Computed values

[r²SCAN] Ni3Ga2 (R-3m): volume = 11.7 Å³/atom